formula	symmetry	system	method	remark	electron affinity (EA) [eV]
monoclinic ordered In0.5Ga1.5NSb (010)	No. 8	film thickness 5.7 Å	GGA-PBEsol	-	4.38
monoclinic KAuCdS2 (010)	No. 13	film thickness 21.4 Å	r²SCAN	-	2.66
BaCaZnBi2	Cmc21	(100) surface, 4.8 Å film	r²SCAN	-	2.24
orthorhombic La2OSe2 (100)	No. 36	film thickness 8.3 Å	HSE	-	2.26
SiAsS	P-1	sheet, 4 layers	HLE17	doubtful: the cell may not be fully relaxed	4.73
hexagonal CsMgI3 (10-10)	No. 194	film thickness 21.1 Å	sX-LDA	-	2.19
RuSbAs	P21/c	(010) surface, 12.8 Å film	HSE	-	4.63
triclinic NbSe2IBr	No. 2	sheet, 4 ML	HSE06+D3(BJ)	-	3.85